Simulation summary

compound & symmetry & system & functional & remark & relative energy E$_{rel}$ (ferromagnetic start = 0) [meV per Ni atom] \\
\hline
PtNiLa$_2$O$_6$ & C2/m & up-up-down magnetic order & HSE & doubtful: the k-mesh, or the interpolation on it, may be too coarse & -6.581 \\
InNi$_4$BaO$_7$ & F-43m & tetrahedral spin order & LDA & doubtful & 39.01 \\
BaNiO2 & P3121 & spins up-up-down & HSE & doubtful & 13.05 \\